Simulation summary

At the HSE06@PBE level, strontium nitride hydride (R-3m) shows a calculated band gap of 2.90 eV.
At the GFN1-xTB (tight binding) level, SnSi7 (Pm) (under biaxial strain of +1% in the (001) plane) (remark: doubtful: the gap is so narrow that the bands may be crossed or inverted) shows a calculated band gap of 0.03 eV.
At the hybrid DFT (HSE06) level, a two-dimensional crystal of MoSeTe shows a calculated band gap of 1.91 eV.
According to DFT (LDA), CuSb2GaSe5 (P3m1) has a calculated band gap of 0.00 eV.
According to r2SCANh, ScMgTe2I (I-4m2) has a calculated band gap of 1.78 eV.
At the DFT (PBEsol) level, NbTiSi4 (Pmma) shows a calculated band gap of 0.00 eV.
Experiment gives SrSnO3 (perovskite, Pnma) at ambient pressure an optical gap of 4.06 eV. According to DFT (r2SCAN), cubic SrSnO3 (Pm-3m) (at 10 GPa) has a calculated band gap of 2.87 eV.
According to DFT (LDA), Al3As2Sb (I-4m2) (under biaxial strain of +2% in the (001) plane) has a calculated band gap of 1.15 eV.
According to DFT (PBE), GeSi2O6 (C2) (uniaxial [001] strain of +2.4%, laterally clamped) has a calculated band gap of 4.68 eV.
At the RPBE level, CoCuSr4N4 (C2/m) (under biaxial strain of -0.5% in the (001) plane) (remark: doubtful: the gap is so narrow that the bands may be crossed or inverted) shows a calculated band gap of 0.07 eV.
At the GFN1-xTB (tight binding) level, WZrSe5 (I4mm) (under 3 GPa) shows a calculated band gap of 0.00 eV.
According to optB88-vdW, SnTiSr2O6 (P4/mbm) has a calculated band gap of 1.96 eV.